Simulation summary

At the HSE06 hybrid DFT level, CuNb2S5O (P1) shows an average DOS within approximately ±0.2 eV of the Fermi level of 0.189 states/eV per atom.